Calculations on B4CrMoNb4 (P4/m) with PET-OMat-S (machine-learned potential) yield a bulk modulus of 252 GPa.
With MACE-MPA-0 (machine-learned potential), we obtain for B4InPSb4 (I-4) a bulk modulus of 93 GPa.
With DFT (r2SCAN), we obtain for Sr4CaO5 (I4/m) a bulk modulus of 97 GPa.
With SevenNet-0 (machine-learned potential), we obtain for Br6RhSr (R-3m) a bulk modulus of 13 GPa.
With hybrid DFT (HSE06), we obtain for PdRhTi6 (Pm-3) (on the lattice of V6RhPd) a bulk modulus of 294 GPa.
With HISS, we obtain for La3MgO (Pmmm) a bulk modulus of 48 GPa.
Calculations on Li2HgSiS2Se2 (Fmm2) with DFT-PBEsol yield a bulk modulus of 40 GPa.
Calculations on Ba3O6Ta (C2/m) with MACE-MPA-0 (machine-learned potential) yield a bulk modulus of 74 GPa.
With MACE-MPA-0 (machine-learned potential), we obtain for Cu4SSe4Sr4Te (P-1) a bulk modulus of 37 GPa.
With MACE-MPA-0 (machine-learned potential), we obtain for CoCr6Mo2Nb2Ni (P2/m) a bulk modulus of 196 GPa.
With PET-MAD-S 1.6+D3(BJ) (machine-learned potential), we obtain for AtNTi (Pmmn) a bulk modulus of 50 GPa.
Calculations on As4Ga6InN3 (R3m) with SevenNet-l3i5 (machine-learned potential) yield a bulk modulus of 73 GPa.